freestanding (110)-oriented HfO2 thin film 8 cation layers thick, cut from the ferroelectric orthorhombic Pca2_1 phase, P ∥ c, 1 NH3(ads) per face, 36 Å² cell by r2SCAN+rVV10 (remark: not checked against measurements) → spacing between cation layers 1 and 2 (counted from the surface, mean of both faces) 1.443 Å, spacing between cation layers 2 and 3 (counted from the surface, mean of both faces) 2.119 Å, spacing between cation layers 3 and 4 (counted from the surface, mean of both faces) 1.536 Å, spacing between cation layers 4 and 5 (counted from the surface, mean of both faces) 2.071 Å
freestanding (001)-oriented Hf0.5Zr0.5O2 thin film 6 cation layers thick, cut from the ferroelectric orthorhombic Pca2_1 phase, polar axis c, Hf and Zr in alternate planes, with 2 × (F⁻ added on the positive face and O replaced by F on the negative face) per 26 Å² cell, faces named by its polarization as cut by r2SCAN+rVV10 (remark: not checked against measurements; the film left that phase as it relaxed, and what it became depends on the search) → spacing between cation layers 1 and 2 (counted from the polarization's positive face) 2.592 Å, spacing between cation layers 2 and 3 (counted from the polarization's positive face) 2.599 Å, spacing between cation layers 3 and 4 (counted from the polarization's positive face) 2.608 Å, spacing between cation layers 4 and 5 (counted from the polarization's positive face) 2.598 Å, spacing between cation layers 5 and 6 (counted from the polarization's positive face) 2.592 Å
freestanding (010)-oriented ZrO2 thin film 3 cation layers thick, cut from the ferroelectric orthorhombic Pca2_1 phase, polar axis: c, adsorbates: none by r2SCAN+rVV10 (remark: not checked against measurements; it may have no barrier to the lower form; only metastable) → spacing between cation layers 1 and 2 (counted from the face with the higher vacuum level) 2.659 Å, spacing between cation layers 2 and 3 (counted from the face with the higher vacuum level) 2.320 Å